DFT results

At the rev-vdW-DF2 level, the surface reaction NH₃(ads) + O(ads) → NH₂(ads) + OH(ads) on Ru(101̄5) (remark: this method missed its lab check) shows an E_a relative to separately adsorbed reactants of 1.00 eV.